DFT results

We ran HSE on Co on Se's site in free-standing monolayer 2H-WSe2 (remark: a hybrid suits the metal reservoir poorly; a lower bound, as the guest's own compounds aren't counted; not checked against measurements) and found that its zero-charge defect formation energy, tungsten-rich growth conditions, bulk hcp Co as reference phase is 2.44 eV and its zero-charge defect formation energy, selenium-rich growth conditions, bulk hcp Co as reference phase is 3.41 eV.
When Ti_Mo+V_S defect complex in free-standing 2H-MoS2 single layer is calculated with rev-vdW-DF2 (remark: not checked against measurements), the formation energy when neutral (from hcp Ti, bcc Mo and α-S) is 2.36 eV.
We ran r2SCAN+rVV10 on substitutional Cr on the W site in freestanding 2H-WS2 monolayer (remark: a lower bound, as the guest's own compounds aren't counted; not checked against measurements) and found that its E_f (q = 0, W-rich, μ_Cr = μ(bcc Cr)) is 0.88 eV and its E_f (q = 0, S-rich, μ_Cr = μ(bcc Cr)) is -1.67 eV.
We ran HSE on Mn_Mo+V_Se defect complex in free-standing 2H-MoSe2 single layer (remark: a hybrid suits the metal reservoir poorly; a lower bound, as the guest's own compounds aren't counted; not checked against measurements) and found that its zero-charge defect formation energy, molybdenum-rich growth conditions, α phase of manganese as reference is 2.76 eV and its zero-charge defect formation energy, selenium-rich growth conditions, α phase of manganese as reference is 1.60 eV.